At the r²SCAN level, the (210) surface of Fe7Si (Pm-3) shows a surface energy of 2.2 J/m2.

According to r²SCAN, the TiMnSn4(20-21) surface (P6222, #180) has a surface energy of 0.8 J/m2.

According to r²SCAN, the sodium beryllate(103) surface (I-42d, #122) has a surface energy of 0.2 J/m2.

At the r²SCAN+rVV10 level, the Zn2SnSb2Te(10-11) surface (R3m, #160) shows a surface energy of 0.5 J/m2.

At the r²SCAN+rVV10 level, the LiTi2Te4(0001) surface (R-3m, #166) shows a surface energy of 0.4 J/m2.

At the r²SCAN level, the YNi2Al3(11-20) surface (P6/mmm, #191) (without spin polarization) shows a surface energy of 1.8 J/m2.

At the r²SCAN level, the Nd2TiVO6(11-1) surface (C2/m, #12) (remark: may be polar) shows a surface energy of 1.5 J/m2.

According to r²SCAN, the hexagonal Mn3Ge(11-20) surface has a surface energy of 1.5 J/m2.

According to PBEsol, the TiTa2W2B4C3(10-15) surface (P-6m2, #187) has a surface energy of 3.7 J/m2.

At the r²SCAN level, the carbon dioxide(001) surface (P42/mnm, #136) shows a surface energy of 0.1 J/m2.

According to r²SCAN, the SrLa3Y3HfO12(1-12) surface (P1, #1) has a surface energy of 1.2 J/m2.

According to r²SCAN, the lithium scandate(101) surface (I41/amd, #141) has a surface energy of 1.1 J/m2.

At the r²SCAN level, the Co5AlSi2(100) surface (P4/mmm, #123) shows a surface energy of 2.0 J/m2.

According to r²SCAN, the (100) surface of Li14ZnSn (P4/mmm) has a surface energy of 0.6 J/m2.

At the r²SCAN+U level, the SrYCuFeO5(102) surface (P4mm, #99) shows a surface energy of 1.1 J/m2.

According to r²SCAN+D4, the arsenic triselenide(20-1) surface (P21/m, #11) has a surface energy of 0.2 J/m2.

According to r²SCAN, the (01-15) surface of HfN (R-3m) has a surface energy of 1.9 J/m2.

According to r²SCAN+rVV10, the (110) surface of SiF4 (I-43m) has a surface energy of 0.1 J/m2.

At the r²SCAN level, the ZrMn4Si2(201) surface (P42/mnm, #136) shows a surface energy of 2.0 J/m2.

At the r²SCAN+rVV10 level, the BaIn2BiSb(01-15) surface (R-3m, #166) (remark: perhaps lowered by a distortion) shows a surface energy of 0.5 J/m2.

At the r²SCAN level, the NaSrBiO4(001) surface (P4122, #91) shows a surface energy of 0.6 J/m2.

At the r²SCAN level, the Li6Nb4Mn5H30(101) surface (I-4, #82) (without spin polarization) shows a surface energy of 1.0 J/m2.

At the r²SCAN level, the B3O3N(01-12) surface (R32, #155) shows a surface energy of 0.6 J/m2.

According to r²SCAN+rVV10, the magnesium polonide(331) surface (F-43m, #216) (remark: may be polar) has a surface energy of 0.5 J/m2.

At the r²SCAN level, the ZnGaAlAs2S(010) surface (Pmn21, #31) shows a surface energy of 0.4 J/m2.

According to PBEsol, the (013) surface of UTi (Pmma) has a surface energy of 2.3 J/m2.

According to r²SCAN+rVV10, the (100) surface of V3FeCo4 (Im-3m) has a surface energy of 3.1 J/m2.

According to r²SCAN+U, the Ni3MnFeGaO8(11-20) surface (R3m, #160) has a surface energy of 1.7 J/m2.

According to r²SCAN, the trimanganese silicide(111) surface (Pm-3m, #221) has a surface energy of 1.8 J/m2.

At the r²SCAN level, the HfTi4N(111) surface (C2/c, #15) shows a surface energy of 2.2 J/m2.

According to r²SCAN, the MgAlH5(010) surface (P21/c, #14) has a surface energy of 0.5 J/m2.

At the r²SCAN+rVV10 level, the K5Ti6Te12(131) surface (Pm, #6) shows a surface energy of 0.3 J/m2.